[DFT-PBE] hollandite-type KIr4O8 in I4/m, neutral Vac_Ir, 26-atom supercell, referenced to the pure elements: defect formation energy = 0.9 eV